Calculated properties

free-standing (0001) film of 8 cation layers cut from layered hexagonal (P63/mmc) GaN, indices based on a 3.3 × 3.3 × 4.7 Å unit cell, bare surfaces / one-shot HSE06 on r2SCAN+rVV10 orbitals and geometries (remark: not checked against measurements; the k-mesh can miss a band edge) / VBM depth below the mean vacuum level of the two faces: 5.79 eV / EA (average of both surfaces): 2.91 eV / computed band-gap energy (counting any surface states): 2.88 eV
TiSi2(001) (Strukturbericht C54, clean surface), surface Si atom (bonded to 2 Si and 4 Ti, and to Si of the adsorbate; level with the adsorbate-free surface's top heavy atom) beside intact adsorbed Si2H6, surface coverage 0.64 nm⁻² / RPBE ΔSCF on r2SCAN+rVV10 geometries (remark: its lab check passed, but had no case like this; the thin slab distorts; the surface is metastable, as it has a lower form; partly dissociated, with a bond stretched by over 18%; at best metastable, as a reacted form is lower) / binding energy E_b of the silicon 2p3/2 level with respect to the Fermi energy after calibration to one experimental line: 99.14 eV / Si 2p3/2 binding energy shift relative to the substrate peak: 0.06 eV
gaseous InMeEt, name: ethyl(methyl)indium / ωB97M-V//ωB97X-D3(BJ) (remark: not checked against measurements) / vertical ionization potential: 6.70 eV / first adiabatic ionization energy: 5.75 eV / EA (vertical): 0.79 eV / EA (adiabatic): 1.25 eV / anion VDE: 1.47 eV
a free-standing (-111) film of 5 cation layers cut from monoclinic (P21/c) HfO2, with 1 HF taken up on each face per 44 Å² cell / r2SCAN+rVV10 (remark: not checked against measurements; sensitive to the arrangement of H) / average bond length of 2-fold cation-coordinated OH at the termination with the higher vacuum level: 2.15 Å / average Bader charge of OH bonded to 2 cations on the surface with the higher vacuum level: -0.66 e
orthorhombic Hf0.5Zr0.5O2 capacitor with TiN(111) electrodes and an excess of 5.6 oxygen atoms per nm², N atom (bonded to 6 Ti at 2.08 to 2.15 Å; 3.0 Å from the defect's centre; 1.1 Å into the electrode from the electrode's outer plane that the polarization points away from) at an O vacancy (1.3 Å outside the electrode's outer plane that the polarization points away from) in a stack / LAK ΔSCF on r2SCAN geometries (remark: atoms' shifts narrowly missed their lab check; one small model of the interface; the oxide has a head-to-head domain wall) / binding energy of the nitrogen 1s core level from the Fermi energy, calibrated using one experimental line: 397.40 eV / N 1s core-level shift relative to the mean binding energy inside the defect-free electrode: 0.50 eV
w-GaN:B with B at 20.8% of cation sites, fully relaxed, one Ga38B10N48 SQS, lowest unconstrained polarization switching pathway found for 48 f.u. / DFT (LDA) (remark: not checked against measurements) / ferroelectric switching energy barrier: 119.1 meV per formula unit
Si-terminated CoSi2(111) surface with one Si atom at 1.5 Å depth replaced by F / rev-vdW-DF2 (remark: this method missed its lab check on pure metals; the thin clean slab is slightly more stable with its upper planes slid; metastable, as the impurity lies over 1 eV lower away from the site) / E_f(F_Si) vs. HF(g) − 0.5 H2(g) and solid Si: 2.96 eV / E_segr from a like site at 6.1 Å depth to this site (negative if exothermic): 0.20 eV
hexagonal close-packed Pb, single-crystalline, (11-20) top surface, I ∥ [0001], specularity parameter p = 0 at all surfaces / r2SCAN + a Boltzmann size-effect model (remark: the phonons aren't converged; the lattice has imaginary phonons at 295 K in one or more functionals) / ρ_film (5 nm, 295 K): 29.7 μΩ cm / ρ_film (10 nm, 295 K): 27.3 μΩ cm / ρ_film (20 nm, 295 K): 26.1 μΩ cm
Si(100)-(2×1), with one Cl on each dimer atom, AsH3 adsorbed, 1.18 nm² cell / optB88-vdW//r2SCAN+rVV10 (remark: not checked against measurements) / E_ads of the molecule (negative = bound): -0.20 eV
gas-phase reaction [Ga(NHtBu)3]2 → 2 Ga(NHtBu)3 / ωB97M-V//PBE0-D3(BJ) (remark: not checked against measurements) / dissociation enthalpy at 298 K: 171.7 kJ mol⁻¹ / Gibbs free energy of reaction at 298 K and 1 bar: 98 kJ mol⁻¹ / Gibbs free energy of reaction at 500 K and 1 bar: 46 kJ mol⁻¹ / Gibbs free energy of reaction at 700 K and 1 bar: -5 kJ mol⁻¹
bare Cu(111), tetrakis(dimethylamido)hafnium adsorbed on a full inhibitor layer of iodoethane (bound by EtI → C2H5* + I*; 2.7 per nm²), less one molecule per cell,, 1.48 nm² cell / transition-state theory on optB88-vdW//r2SCAN+rVV10 (remark: not checked against measurements; with estimated vibrations) / Arrhenius activation energy E_a,des for desorption of the intact molecule, T = 250 °C: 1.10 eV / log10 of the rate constant for non-dissociative desorption in s⁻¹ at 150 °C: 5.9 / log10 of the rate constant for non-dissociative desorption in s⁻¹ at 250 °C: 8.5 / log10 of the rate constant for non-dissociative desorption in s⁻¹ at 350 °C: 10.2
gas-phase ion-pair formation e⁻ + MoCp2F2 → MoCp2F⁺ + F⁻ + e⁻ / B2GP-PLYP-D3(BJ)//ωB97X-D3(BJ) (remark: not checked against measurements) / 0 K thermochemical limit for the reaction: 6.61 eV
rearranged form of bare β-Si3N4(0001), after replacing 2 N by 3 O at 1.3 places per nm², 1.50 nm² surface cell / r2SCAN+rVV10 (remark: a rebuilt layer, which a real surface needn't reach) / mean Bader charge of added O bonded to 2 Si: -1.67 e / mean O-Si bond distance for added O coordinated to 2 Si: 1.630 Å
bare Ru(0001), Al atom (in AlCl2; bonded to 2 Cl, and to 3 Ru of the surface) of reacted AlCl3 (split into AlCl2 (on Ru) and Cl (on Ru)), coverage 0.99 per nm² / r2SCAN+rVV10 (remark: other products may be lower) / smallest bond length d(Al–Cl): 2.10 Å / max. Al-Cl bond distance: 2.26 Å / shortest Al–Ru bond length to the surface: 2.51 Å / maximum Al–Ru bond distance to the substrate: 2.90 Å / height relative to the topmost heavy atom of the surface before adsorption: 2.1 Å
AlTi (#123), anti-site disordering, chemical long-range order 0.75 on a scale from 0 for random to 1 for ordered / DFT-PBEsol / electronic density of states at the Fermi energy, N(E_F): 0.87 states/(eV atom) / energy per atom relative to the perfect crystal: 0.058 eV/atom
the gas-phase dissociative ionization e⁻ + InMe2(NC4H8) → InMe(NC4H8) + CH3⁺ + 2 e⁻, ligand: pyrrolidino / r2SCAN-D4//ωB97X-D3(BJ) (remark: not checked against measurements) / 0 K thermochemical limit for the reaction: 12.59 eV
H_i defect in amorphous In-Ga-Zn oxide, cation ratio In:Ga:Zn = 5:1:6, in charge state +1, bonded as H–O(In)(Zn)2 with O–In 2.16 Å and O–Zn 2.16, 2.18 Å, next O 2.38 Å from H / DFT (r2SCAN) (remark: a learned potential made the glass; this method's wavenumbers just missed their lab check) / harmonic O-H stretching frequency: 3724 cm-1 / oxygen–hydrogen bond length: 0.966 Å / net atomic charge of H from Bader analysis: 0.56 e
non-crystalline TiO2 with 4.1 surface OH groups per square nanometer, reaction [C6H6N]* + Ti(NMe2)4 → NMe2* + [C6H6N]Ti(NMe2)3 (Ti(NMe2)4 = tetrakis(dimethylamido)titanium) at a full inhibitor layer of aniline (bound by aniline + OH* → C6H6N* + H2O; 2.7 per nm²), less one molecule per cell,, 1.46 nm² supercell / optB88-vdW//r2SCAN+rVV10 (remark: not checked against measurements; one patch of a glass that a learned potential made) / reaction energy from the separated reactants to the adsorbed products: -1.25 eV / reaction energy from the separated reactants to the separated products: 0.04 eV
tetragonal (P42/nmc) ZrO2 with Si on 6.25% of the cation sites, clamped to the polar phase's (111) plane at +1% biaxial strain, in its own lowest orientation, one quasi-random Zr30Si2O64 cell / r2SCAN+rVV10 (remark: this method missed its lab check; the tetragonal cell is distorted, and is tetragonal only on average) / mean static relative permittivity at constant strain: 33.8 / static permittivity normal to the film at fixed strain, with its fourfold axis at about 55° to the film's normal: 30.5 / ε_min^S (static, smallest principal value): 21.4 / median principal value of the static relative permittivity tensor, constant strain: 37.0 / largest principal static relative permittivity ε^S: 43.2
native tungsten oxide, modeled as amorphous WO3 with 4.1 OH groups per nm², relative to amorphous SiO2 with 4.1 OH groups per nm², initial uptake of tetrakis(ethylmethylamido)hafnium with no inhibitor, at 10 Pa precursor / transition-state theory on HSE06-D3(BJ)//r2SCAN+rVV10 (no better than guessing on published processes) (remark: r2SCAN+rVV10 missed its lab check on sticking probabilities; first steps on ideal surfaces, not a film's selectivity; one patch of a glass that a learned potential made; the slab has a lower form; this approach missed its lab check on selectivity; uptake on SiO2 may be too high; uptake on oxidised W may be too high) / base-10 logarithm of the oxidized-W-to-SiO2 uptake rate ratio at 150 °C: 0.0 / base-10 logarithm of the oxidized-W-to-SiO2 uptake rate ratio at 250 °C: 0.0 / base-10 logarithm of the oxidized-W-to-SiO2 uptake rate ratio at 350 °C: 0.0
GaInO4Zn (#160), Cr at an interstitial site / hybrid DFT (HSE06) (remark: this charge state isn't settled) / nearest-neighbour Cr–O distance, charge state +3: 1.98 Å / nearest-neighbour Cr–O distance, charge state +2: 2.01 Å
adsorbate-free Ir (111) facet, surface Ir atom (bonded to 9 Ir, and to F of the adsorbate; level with the adsorbate-free surface's top heavy atom; one of 2 alike) beside reacted XeF2 (split into Xe (on Ir) and 2 × F (on Ir)), surface coverage 0.98 nm⁻² / r2SCAN+rVV10 (remark: other products may be lower) / shortest Ir-Ir bond distance: 2.67 Å / length of the longest iridium–iridium bond: 2.77 Å / Ir–F bond length to the adsorbate: 1.94 Å
an isolated pair of neutral Ar and Ge atoms, lowest electronic state found, classical scattering by the repulsive part of the potential, by centre-of-mass energy / scalar-relativistic Hartree-Fock (remark: not checked against measurements) / MTCS at 100 eV: 3.81 Å² / MTCS at 300 eV: 2.14 Å² / MTCS at 1000 eV: 1.06 Å² / MTCS at 3000 eV: 0.514 Å²
gas-phase formation of Cu(CH3O) and HI from CuI and CH3OH by protonolysis / ωB97X-D3(BJ) / newly formed Cu–O bond distance in product 1: 1.79 Å / MBO of the newly formed Cu–O bond in product 1: 0.86 / charge on Cu in the first product from Hirshfeld population analysis: 0.42 e / length of the new hydrogen–iodine bond in the second reaction product: 1.61 Å / Mayer's bond order for the new hydrogen-iodine bond in the second-listed product: 0.99